First-principles data

Formula; Space group; Method; Remark; Mixing energy relative to W3MoS6Te2 and W3MoSe6Te2 in the Pm structure [meV atom⁻¹]
W3MoSe3S3Te2; Pm; PW91; doubtful: it includes the strain energy of another functional's geometry; 14.38